Computed values

- AlGaNP (space group Pmn2_1): SCAN (remark: doubtful: it includes the strain energy of another functional's geometry) ΔH_mix relative to Ga2NP (Pmn21) and Al2NP (Pmn21) 69.15 meV/atom